Q: What does r2SCAN on HSE06 geometries give for the Li(Ga)–H(i) complex in beta-Ga2O3 (space group C2/m) (charge 0, spin 1/2, on the Ga site with 4 O at a mean 1.84 Å, about C1 symmetry, nucleus: Li with 4 O at 1.79 to 2.01 Å, part of the defect, 1.9 Å from the atom with the most spin)?
A: The ⁷Li isotropic hyperfine coupling constant is -3.12 MHz, the anisotropic ⁷Li hyperfine constant b (A∥ = a + 2b) is 2.68 MHz and the integrated spin magnetization in the atom's Voronoi volume is -0.004 electrons.